DFT results

tetragonal zinc phosphide, +3% isotropic strain within the (100) plane by PET-OMat-S (machine-learned potential) => E(ε) − E(0) 12.81 meV atom⁻¹, average in-plane stress (tensile positive) 3.533 GPa
RuCo₃Si₈ (R-3m, rhombohedral), biaxially strained by +2.4% in the (0001) plane, cell otherwise fixed by GGA-PBEsol => density of states within about 0.4 eV of the Fermi energy 0.406 states/eV per atom, E(ε) − E(0) 18.79 meV atom⁻¹, average in-plane stress (tensile positive) 9.065 GPa
SrYCoO₄ (Cmcm, orthorhombic), ordering with Amm2 symmetry, 78% of pairs unlike by r²SCAN => highest spin moment of any atom 0.000 Bohr magnetons
Au₃In₄Sn₂ (P-3m1, trigonal) by GGA-PBEsol => cell volume per atom 23.8 Å³/atom
TaVS2Se2, sheet, on the lattice of TaNbS2Se2 by WC (remark: doubtful) => density of states within about 0.2 eV of the Fermi energy 0.498 states/eV per atom
Ba₂SbTaO₆ (P4/mmm, tetragonal) by MACE-MPA-0 (machine-learned potential) => cell volume per atom 15.6 Å³/atom
GeSSe, 2D sheet by GGA-PBEsol => density of states within about 0.2 eV of the Fermi energy 0.163 states/eV per atom
GeSi₂N₄ (Pm, monoclinic), -0.75% isotropic strain within the (100) plane by GGA-PBE => calculated band gap Eg 3.59 eV
WTiRu₂O₈ (P2/m, monoclinic) by RPBE => density of states within about 0.4 eV of the Fermi energy 0.523 states/eV per atom
Al2AsSb (P-4m2) by GW (G0W0 from PBE) => calculated smallest direct gap 1.213 eV
rock-salt thallous iodide, +1% isotropic strain within the (001) plane by WC => E(ε) − E(0) 1.505 meV atom⁻¹, average in-plane stress (tensile positive) 0.575 GPa
Pb₂CaI₆ (P3m1, trigonal), +1.5% isotropic strain within the (0001) plane by PBE+D3(BJ) => (0001) out-of-plane strain -1.376 %